crystal & system & functional & remark & one third of the trace of the 75As hyperfine tensor A, atom with the most spin, charge state 0 [MHz] \\
\hline
As• defect bonded to one each of Al, Ga and In near the Al₂O₃/In₀.₅Ga₀.₅As(001) (As-terminated) interface & 1.1 Å beneath the top (001) surface of In₀.₅Ga₀.₅As, As-terminated, in contact with Al₂O₃, interface 1 & DFT-HSE06 & one site in one model; this method missed its lab check & 414.7 \\